When the reaction Y(HCOO)2* + F* → Y vacancy + YF(HCOO)2(g) at a top Y atom (originally bonded to 8 F) on YF₃(010) slab (1.66 nm² supercell) is calculated with r2SCAN+rVV10 (remark: not checked against measurements), the desorption energy of the volatile etch product is 6.31 eV.
We ran r2SCAN on r2SCAN+rVV10 geometries on the reaction Nb-O + H2S → Nb-SH + H-O of one molecule with one Nb-O bond in amorphous phase of Nb₂O₅ (site selected as typical, Nb–O distance 1.94 Å, first shell of 7 O for the attacked Nb and 2 Nb for the leaving O, Nb–O–Nb = 166°) (remark: not checked against measurements; a learned potential made the glass; the search is unsure in glasses with a metal) and found that its pre-reactive complex energy relative to the separated reactants (free molecule and empty glass) is 0.86 eV.
When an O vacancy with one H inside, in amorphous InZnO (cation ratio In:Zn = 1:5) (defect charge +1, H bridging two Zn at 1.62 and 1.71 Å, H to nearest O 2.42 Å) is calculated with r²SCAN (remark: a learned potential made the glass; this method's wavenumbers just missed their lab check), the ω_max of H (harmonic) is 1661 cm^-1 and the H Bader charge is -0.42 e.
We ran HSE on the Ti interstitial near the SiO₂/Si(001) interface (model 2) (1.0 Å into the Si from interface 1, bonded to 3 O + 1 Si at charge +2, bonded to 3 O + 1 Si at charge -1) (remark: one site in one model) and found that its effective correlation energy U (negative for negative-U behavior), charge state 0 is -0.19 eV.
We ran r2SCAN+rVV10 on a free-standing ZrO₂ slab (parent phase: non-polar orthorhombic Pbcn, orientation: (100), cation layers: 6) (planes indexed in a 5.0 Å × 5.6 Å × 5.2 Å cell, no surface passivation, after in-plane cell relaxation, using pre-relaxation areas) (remark: not checked against measurements; the Pbcn crystal isn't quite a minimum; the film left that phase as it relaxed, and what it became depends on the search) and found that its average Bader charge per cation in cation layer 1 from each surface, both sides averaged is 2.58 e, its average Bader charge per cation in cation layer 2 from each surface, both sides averaged is 2.66 e and its average Bader charge per cation in cation layer 3 from each surface, both sides averaged is 2.67 e.
We ran transition-state theory with Eckart tunneling on r2SCAN-D4//ωB97X-D3(BJ) on the gas-phase conversion of HfCl₄ to Hf(SiCl₃)Cl₃ via silylation by Si₂Cl₆ with release of SiCl₄ (remark: not checked against measurements) and found that its log10(k∞/cm³ molecule⁻¹ s⁻¹) at 100 °C is -42.5, its log10(k∞/cm³ molecule⁻¹ s⁻¹) at 200 °C is -36.7, its log10(k∞/cm³ molecule⁻¹ s⁻¹) at 300 °C is -33.0 and its log10(k∞/cm³ molecule⁻¹ s⁻¹) at 400 °C is -30.2.
When the ligand transfer F* + BFCl2 → Cl* + BF2Cl, which hands Cl to a top Zn atom (originally bonded to 4 F and 1 O) on fluorinated wurtzite ZnO(101̄0) with 11.9 F/nm² (1.34 nm² supercell) is calculated with r2SCAN+rVV10 (remark: the surface is metastable, as it has a lower form), the length of the Cl–Zn bond formed in the reaction, in the product geometry is 2.29 angstrom.
We ran LAK on r2SCAN geometries on an O atom (bonded to 1 In, 1 Ga and 1 Zn; 3.87 Å from the defect) at interstitial H (charge -1; as H on metal; nearest metals In at 1.8 Å, In at 1.9 Å, In at 3.1 Å, In at 3.3 Å and Ga at 3.4 Å) in amorphous multicomponent oxide with In, Ga and Zn cations in a mole ratio of 3:1:1 (remark: such values missed their lab check; a learned potential made the glass; usually not the lowest form at this charge) and found that its nuclear quadrupole coupling constant C_Q of ¹⁷O is 3.93 MHz.
We ran G0W0@ωB97X-D3(BJ)//ωB97X-D3(BJ) on gaseous GeI2 (name: diiodogermylene) and found that its binding energy of the occupied level numbered 1 from the HOMO, degenerate sets counted once is 9.3 eV, its binding energy of the occupied level numbered 2 from the HOMO, degenerate sets counted once is 9.8 eV, its binding energy of the occupied level numbered 3 from the HOMO, degenerate sets counted once is 10.6 eV, its binding energy of the occupied level numbered 4 from the HOMO, degenerate sets counted once is 11.0 eV, its binding energy of the occupied level numbered 5 from the HOMO, degenerate sets counted once is 11.6 eV and its binding energy of the occupied level numbered 6 from the HOMO, degenerate sets counted once is 16.1 eV.
We ran HSE on a Sr_In center in ordered In₀.₅Al₀.₅P (space group P4̄m2) (remark: not checked against measurements) and found that its acceptor ionization energy (0/-) is 0.39 eV and its trap depth Ec − Et (0/-) is 1.88 eV.
When F at the fcc Cu Σ27(115)[11̄0] symmetric tilt grain boundary (Cu substitutional site, 1.0 Å off the boundary plane, 1 solute/1.00 nm²) is calculated with r²SCAN (remark: this method missed its lab check), the energy change on moving the solute from a substitutional site in bulk Cu to the segregation site is -0.32 eV.
We ran r2SCAN-D4/SMD//B3LYP-D4 on the Si-H bond of SiH₂(NH₂)-H, a model cluster for hydrogen-rich nitride or polysilazane, oxidized by aqueous HO₂⁻ (stepwise oxidation mechanism, 3 additional explicit waters, etchant concentration 1 mol/L) (remark: this method missed its lab check) and found that its ΔGRC relative to isolated reactants (T = 25 °C) is 9.1 kJ mol⁻¹, its relative Gibbs energy of intermediate 1 (adduct, 25 °C, separated reactants = 0) is 8.1 kJ mol⁻¹, its ΔG of TS2 vs. separated reactants (H transfer, 25 °C) is 11.1 kJ mol⁻¹, its ΔG(IM2) relative to isolated reactants (adduct, T = 25 °C) is -28.1 kJ mol⁻¹, its TS3 free energy referenced to the free reactants (Si-O bond making, 25 °C) is 21.7 kJ mol⁻¹ and its Gibbs energy ΔG at 25 °C of the third intermediate (an adduct) referenced to infinitely separated reactants is -12.9 kJ mol⁻¹.
We ran ωB97M-V//ωB97X-D3(BJ) on an intermediate of the gas-phase ligand exchange IrHF5 + AlH3 → IrH2F4 + AlH2F (quartet, whose only reacting bonds are the old Ir-F and the new Al-F) (remark: not checked against measurements; strong spin-orbit coupling is left out) and found that its enthalpy relative to the separated reactants at 298 K is -299.9 kJ mol⁻¹.
When the reaction MoH2Cp2* → MoH2(Cp)* + (Cp)* on Mo(321) precovered with 6.6 CO per nm² (supercell area of 1.67 nm²) is calculated with optB88-vdW//rev-vdW-DF2 (remark: the same calculation in rev-vdW-DF2 missed its lab check on clean surfaces' barriers; an adsorbate's ring lies on the surface, and has nearly left its metal; the barrier may be too high, as the path starts above the reactants' lowest state), the intrinsic activation energy of the surface step, from the adsorbed reactant is 0.53 eV.
When an α-PbO₂-type (TiO₂)_16 cell with Ga occupying 2 and W occupying 1 of the Ti positions (most stable of the configurations tested, unstressed) is calculated with GGA-PBEsol (remark: the same calculation in r2SCAN+rVV10 missed its lab check; these methods wrongly put other TiO2 phases below rutile; the α-PbO2-type cell's phonons weren't tested), the relative phase energy E − E(rutile) is -11.9 meV per formula unit.
When a C atom (bonded to O and Cr, and to O of the surface) of intact adsorbed Cr(CO)6 on hydroxylated monoclinic HfO2(-111), with 2.3 terminal OH and 2.3 bridging OH per nm² (coverage 0.76 per nm²) is calculated with r2SCAN on r2SCAN+rVV10 geometries (remark: a bond of the surface opens), the Bader charge on C in the ground state is 1.27 e.
When H interstitial in amorphous In-Sc-O (In:Sc = 5:1) (site mean) is calculated with HSE06 (relaxed in HSE06) (remark: a learned potential made the glass; not checked against measurements; some of its traps are shallow in r2SCAN, and may ionise in a larger cell), the relative energy of OH beside two trapped electrons with respect to the hydride (q = -1) is -0.42 eV.
When the reactant complex of the gas-phase ligand exchange MoH2(EtCp)2 + Al(CH3)3 → MoH(EtCp)2(CH3) + AlH(CH3)2 (singlet state) is calculated with ωB97X-D3(BJ), the ΔS(298 K, 1 bar) relative to separated reactants is -193.9 J/(mol K), the length of the additional Mo-Al bond between the two reactants is 3.18 angstrom, the Mayer bond order for the additional inter-reactant Mo-Al bond is 0.22 and the Σq_Hirshfeld (atoms of reactant 1) is 0.35 e.
When an O atom (bonded to 1 In and 2 Ga; to 1 In and 3 Ga without the defect; 3.68 Å from the defect) at an O vacancy holding two H (charge +2; as one H on metal and a hydroxyl; the missing O was bonded to 2 In and 2 Ga; nearest metals Ga at 1.9 Å, Ga at 2.4 Å, In at 2.5 Å, In at 3.0 Å and In at 3.4 Å) in amorphous multicomponent oxide with In, Ga and Zn cations in a mole ratio of 2:3:1 is calculated with LAK on r2SCAN geometries (remark: such values missed their lab check; a learned potential made the glass), the nuclear quadrupole coupling constant C_Q of ¹⁷O is 4.74 MHz.
We ran HSE06+D3(BJ)//r2SCAN+rVV10 on a single V adatom on monolayer WSe2 (remark: the same calculation in r2SCAN+rVV10 missed its lab check on metal adatoms) and found that its adatom binding energy relative to the free atom (negative = bound) is -1.372 eV.
We ran ωB97M-V/C-PCM//B3LYP-D4 on the H₃PO₄/H₃O⁺ pathway for Si–N cleavage of the SiO_xN_y model cluster Si(OSiH₃)(NH₂)₂-NHSiH₃ in water (3 additional explicit water molecules, 1 M preassociated etchant, associative pathway) (remark: this method missed its lab check) and found that its ΔGRC relative to isolated reactants (T = 25 °C) is -8.6 kJ mol⁻¹, its relative Gibbs energy of TS1 (Si-O formation, 25 °C, separated reactants taken as zero) is -0.5 kJ mol⁻¹, its relative Gibbs energy of intermediate 1 (adduct, 25 °C, separated reactants = 0) is -68.6 kJ mol⁻¹, its Gibbs energy at 25 °C of the second transition state, where the silicon–oxygen bond forms, referenced to infinitely separated reactants is -37.8 kJ mol⁻¹, its ΔG(IM2) relative to isolated reactants (adduct, T = 25 °C) is -62.0 kJ mol⁻¹ and its TS3 free energy referenced to the free reactants (H transfer, 25 °C) is -56.8 kJ mol⁻¹.
When a Hᵢ-Hᵢ pair in ZrSiO₄ (space group I4₁/amd) (charge +1, spin 1/2, about C1 symmetry, nucleus: H with 1 O at 0.99 Å, part of the defect, 2.91 Å from the atom with the most spin) is calculated with r2SCAN on HSE06 geometries (remark: this charge is never the stable one), the isotropic component of the ¹H hyperfine tensor is 3.14 MHz, the ¹H anisotropic hyperfine constant b (A∥ = a + 2b) is 2.30 MHz and the net spin within the atom's Voronoi cell is 0.002 electrons.
When the etch step (*C)3Si• + SF4(g) → (*C)3SiF + SF3(g) (the dangling bond taking F from SF4) on 4H-SiC(0001) surface with each topmost Si atom terminated by one H atom (cell area 0.98 nm²) is calculated with r2SCAN+rVV10 (remark: this method missed its lab check on barriers; on the hexagonally stacked one of this polytype's two terraces; semilocal DFT tends to lower or remove radicals' barriers), the Ea (from the adsorbed state) is 0.51 eV, the transition-state energy relative to the separated reactants is 0.16 eV, the backward activation energy Ea,b (adsorbed products as reference) is 2.96 eV and the ΔE_overall (maximum of later-state minus earlier-state energy, incl. desorption) is 0.51 eV.
We ran optB88-vdW//rev-vdW-DF2 on adsorbed Al(CH₃)F₂ on Al-terminated Ni₂Al₃(101̄1) (remark: the same calculation in rev-vdW-DF2 missed its lab check) and found that its binding energy to the surface (negative if bound) is -2.43 eV and its formation energy (reference phases: Al(s), CH₄(g), HF(g), H₂(g)) is -4.78 eV.